DFT results

crystal  space group  theory  shear modulus G [GPa]  elastic modulus [GPa]
rhombohedral terbium monobromide (TbBr)  No. 166  r2SCAN+D4  14  36
Cu4TeS3  Pmn21  r2SCAN+rVV10  16  44
rhombohedral YSb₃Te₆  No. 166  r2SCAN+rVV10  18  44
monoclinic ZrTa₂C₃  No. 12  r2SCAN  217  526
Ag2GeS3  P21/c  r2SCAN  13  35
orthorhombic ZnAlON  No. 29  r2SCAN  82  213
orthorhombic rubidium metavanadate (RbVO₃)  No. 57  r2SCAN+rVV10  16  41
tetragonal Y₂BiO₂  No. 139  PBEsol  38  97
perovskite TlCrO₃  -  r2SCAN+U+rVV10  92  240
Nb5Sb4  I4/m  r2SCAN  51  132
hexagonal YNi₂Ga  No. 194  r2SCAN+rVV10  48  124
triclinic antimony thiophosphate (SbPS₄)  No. 2  r2SCAN+rVV10  6  15
rhombohedral Y₃IrO₆  No. 148  r2SCAN  37  99
monoclinic PdV₂O₆  No. 15  r2SCAN+U  19  51
tetragonal Ca₂CuO₂Br₂  No. 139  r2SCAN+rVV10  32  78
Sr3Al2O6  R-3m  r2SCAN+rVV10  53  136